Calculations on ScLaBaO4 (#107) with DFT-r2SCAN yield an effective hole mass parallel to the ab plane of 5.2 m_0 and a hole effective mass along [001] of 0.67 m_0.
Calculations on Zn4PdSc5 (#123) with DFT-r2SCAN yield a V/N of 18.4 Å3/atom.